Computed values

Task: estimate the DFT-r2SCAN result for Nb-site Pt in C15 NbCo$_2$ (sublattice concentration 1/8).
Answer: lattice constant a 6.769 Å, mean distance from the doped site to its 16 nearest neighbours 2.804 Å and change in volume per atom 4.299 %

Q: What does rVV10 give for Sn-site Sb (next to 3 S and 3 Se) in trigonal NbSn$_4$S$_8$Se$_2$ (space group P$\bar{3}$m1, no. 164) (sublattice concentration 1/16)?
A: The density of states within about 0.4 eV of the Fermi level is 0.256 states/eV per atom.

Task: estimate the DFT-r2SCAN result for the hexagonal HfCrP (10$\bar{1}$0) surface (space group P$\bar{6}$2m, no. 189) (5.7 Å thick film).
Answer: magnetic moment 0.6 μB per atom

Task: estimate the DFT-PBEsol result for the tetragonal RuCo$_2$Al$_3$ (110) surface (space group P4/mmm, no. 123) (8.2 Å thick film).
Answer: surface energy 2.5 J/m²

Q: What does HSE06+D3(BJ) give for monoclinic HfZrTi$_2$S$_8$ (space group P2/m, no. 10)?
A: The onset of strong absorption (10 per μm) is 1.853 eV, the reflectance at 589 nm is 37.76 %, the refractive index at 589 nm is 3.971, the extinction coefficient at 589 nm is 0.900, the refractive index at 193 nm is 2.019 and the extinction coefficient at 193 nm is 1.716.

Task: estimate the DFT-r2SCAN result for a neutral In vacancy (site 1 of 3) in PtIn6 (space group P4/mmm) (28-atom cell, Pt-rich).
Answer: formation energy -0.2 eV

Task: estimate the revTPSS result for AuAlS2 (space group Ibam).
Answer: hole mass (harmonic mean over directions) 0.290 m_e

Task: estimate the AM05 result for hexagonal Ti$_4$ZnN$_3$ (space group P6$_3$/mmc, no. 194).
Answer: density of states within about 0.4 eV of the Fermi level 0.472 states/eV per atom

Q: What does r2SCAN+D3(BJ) give for orthorhombic SbPS$_3$ (space group Pmn2$_1$, no. 31)?
A: The density is 3.591 g/cm³, the mean distance to the nearest neighbour is 2.291 Å, the lattice constant a is 3.571 Å, the lattice constant b is 11.26 Å, the lattice constant c is 11.45 Å and the mean distance from Sb to its 3 nearest neighbours is 2.547 Å.

Q: What does DFT-r2SCAN give for Ti4NbC4 (space group I4/m)?
A: The density of states within about 0.4 eV of the Fermi level is 0.361 states/eV per atom.

Q: What does DFT-PBEsol give for cubic YRhPdIn (space group F$\bar{4}$3m, no. 216)?
A: The density of states within about 0.4 eV of the Fermi level is 0.618 states/eV per atom.

Q: What does rVV10 give for a neutral Cu interstitial defect in orthorhombic MoBr$_3$ (space group Pmmn, no. 59) (32-atom supercell, Br-rich conditions)?
A: The formation energy is 1.6 eV.